Computed values

compound	case	functional	remark	result
polar tetragonal (P4mm) KNbO3(001) slab between the (001) faces of two short-circuited iridium electrodes	17 cation planes thick, ending in KO, fcc Ir strained to fit the film, abrupt single-domain model	LDA on r²SCAN+rVV10 geometries	not checked against measurements; carriers spilled into the film in r2SCAN+rVV10, so barriers and fields reflect a pinned band edge, not the interface	out-of-plane electric field Ez inside the film (negative if antiparallel to P) -1.5 MV/cm
adlayer of MoCp on Si-terminated hexagonal MoSi2(10-11)	A = 1.07 nm²	r²SCAN+rVV10//rev-vdW-DF2	not checked against measurements	mean energy of formation per adsorbate from Mo(s), CH4(g) and H2(g) at 0.9 per nm² 4.77 eV; mean energy of formation per adsorbate from Mo(s), CH4(g) and H2(g) at 1.9 per nm² 4.84 eV; mean energy of formation per adsorbate from Mo(s), CH4(g) and H2(g) at 2.8 per nm² 4.91 eV